Calculated properties

We ran LDA on Ca2Li5Al2 [P4/mmm] (remark: doubtful) and found that its density of states within about 0.2 eV of the Fermi level is 0.498 states/eV per atom.
We ran AM05 on NiZnAs [P4/nmm] and found that its density of states within about 0.2 eV of the Fermi level is 0.457 states/eV per atom.
When PbGeS3 [P-31m] is calculated with rev-vdW-DF2 (remark: doubtful), the density of states within about 0.2 eV of the Fermi level is 0.525 states/eV per atom.
When MgNb2B6 [P6/mmm] is calculated with HLE17, the density of states within about 0.2 eV of the Fermi level is 0.181 states/eV per atom.
When Sc2MnCo3 [Cmmm] (with the lattice vectors of Sc2MnRh3) is calculated with PBEsol (remark: doubtful), the density of states within about 0.2 eV of the Fermi level is 0.666 states/eV per atom and the spin polarisation near the Fermi level is 22.38 %.
We ran MGGAC on Ba2In5Al3 [P-4m2] (-0.75% biaxial strain in the (001) plane) (remark: doubtful) and found that its density of states within about 0.2 eV of the Fermi level is 0.213 states/eV per atom.
We ran rSCAN on SrIr2P2 [I4/mmm] ([110] axis strained by +3%, remaining dimensions unchanged) and found that its density of states within about 0.2 eV of the Fermi level is 0.411 states/eV per atom.
We ran HSE06 on In4NAs3 [P3m1] (uniaxial [0001] strain of +2%) and found that its density of states within about 0.2 eV of the Fermi level is 0.066 states/eV per atom, its energy relative to the unstrained cell is 3.347 meV/atom and its uniaxial stress, positive in tension is 2.124 GPa.
We ran r2SCAN on Y4Pb5Ge [C2/m] and found that its density of states within about 0.2 eV of the Fermi level is 0.450 states/eV per atom.
When Au2CuPbTe4 [I-42m] is calculated with r2SCAN, the density of states within about 0.2 eV of the Fermi level is 0.509 states/eV per atom, the shear modulus (Hill average) is 12.09 GPa, the Young's modulus (Hill average) is 33.65 GPa, the elastic constant C11 is 61.63 GPa, the elastic constant C12 is 45.75 GPa and the elastic constant C13 is 47.93 GPa.
When Cs2CuNiCl6 [P-3m1] is calculated with r2SCAN+rVV10, the density of states within about 0.2 eV of the Fermi level is 0.517 states/eV per atom, the spin polarisation near the Fermi level is -100 % and the largest spin moment on one atom is 1.582 μB.
When Sc3CuO [Cmcm] (P = 6 GPa) is calculated with r2SCAN, the density of states within about 0.2 eV of the Fermi level is 0.805 states/eV per atom.
We ran rMS-RPBEl on MoReS4 [P-6m2] and found that its density of states within about 0.2 eV of the Fermi level is 0.519 states/eV per atom, its spin polarisation near the Fermi level is 21.56 % and its largest spin moment on one atom is 0.409 μB.
We ran WC on V2MoAl [P42/mmc] (-1.5% uniaxial strain along [110]) and found that its density of states within about 0.2 eV of the Fermi level is 1.392 states/eV per atom.
We ran WC on VC [P-6m2] and found that its density of states within about 0.2 eV of the Fermi level is 0.820 states/eV per atom, its mean Fermi velocity is 2.639 10⁵ m/s, its spin polarisation near the Fermi level is -13.32 % and its largest spin moment on one atom is 0.400 μB.
When full-Heusler Co2MnGa is calculated with AM05, the density of states within about 0.2 eV of the Fermi level is 0.566 states/eV per atom, the mean Fermi velocity is 1.874 10⁵ m/s, the spin polarisation near the Fermi level is 73.86 % and the largest spin moment on one atom is 2.661 μB. In experiments on it, the ordered moment is 3 μB (L21, for Mn).